Computed values

RPBE//rev-vdW-DF2 run on reaction CoH* → Co* + H* on the Co/Si-terminated CoSi(100) surface (remark: this method puts whole depositions too far uphill) finished: reaction energy at infinite separation of the adsorbed species = 0.42 eV
optB88-vdW//rev-vdW-DF2 run on reaction Rh(Cp)* → Rh(cyclo[CCHCHCHCH])* + H* on Rh(211) (remark: this method puts whole depositions too far uphill) finished: reaction energy at infinite separation of the adsorbed species = 0.24 eV
RPBE//rev-vdW-DF2 run on the reaction cyclo[C(CH(CH3)2)CH(O)CHC(CH3)CHCH]* → cyclo[C(CH(CH3)2)CH(O)CHC(CH2)CHCH]* + H* on Ru(0001) (remark: not checked against measurements) finished: reaction energy at infinite separation of the adsorbed species = -0.54 eV
optB88-vdW//r2SCAN+rVV10 run on amorphous SiO2 with 4.1 OH per nm², reaction [C2F3O2]* + Ru(EtCp)2 → EtCp* + [C2F3O2]Ru(EtCp) (Ru(EtCp)2 = bis(ethylcyclopentadienyl)ruthenium) at a full inhibitor layer of CF3COOH (bound by CF3COOH + OH* → C2O2F3* + H2O; 3.4 per nm²), less one molecule per cell,, 1.45 nm² cell (remark: not checked against measurements; one patch of a glass that a learned potential made; the by-product is still bonded; the slab has a lower form) finished: reaction energy from separated reactants to an intermediate with the byproduct still bound = 1.09 eV
optB88-vdW//rev-vdW-DF2 run on MoF6(a) + H(a) → MoF5(a) + HF(a) on Mo5Si3(110) (Si-terminated) (remark: this method puts whole depositions too far uphill) finished: reaction energy at infinite separation of the adsorbed species = 0.18 eV
ωB97M-V//r2SCAN+rVV10 run on Si(100)-2×1:H, with a single H on every dimer atom, reaction Si-H* + Hf(NEtMe)4 → Si-NEtMe* + HfH(NEtMe)3 (Hf(NEtMe)4 = tetrakis(ethylmethylamido)hafnium), 1.18 nm² supercell (remark: not checked against measurements) finished: reaction energy from the separated reactants to the adsorbed products = -0.81 eV, energy of the separated products relative to the separated reactants = 0.28 eV, desorption energy of the gaseous by-product = 1.09 eV
rev-vdW-DF2 run on the reaction Al(C2H5)Cl2* → AlCl2* + C2H5* on Al-terminated θ-CuAl2(001) (remark: this method puts whole depositions too far uphill) finished: reaction energy at infinite separation of the adsorbed species = 0.16 eV
RPBE//rev-vdW-DF2 run on bond scission of adsorbed SiH3F that gives SiH3* and F* on tungsten (110) (remark: not checked against measurements) finished: reaction energy at infinite separation of the adsorbed species = 0.42 eV